r2SCAN meta-GGA gives orthorhombic Pt$_{2}$Si$_{3}$Tb$_{3}$ (Cmcm, no. 63) a modulus of rigidity (G) of 67 GPa and a Young modulus of 168 GPa.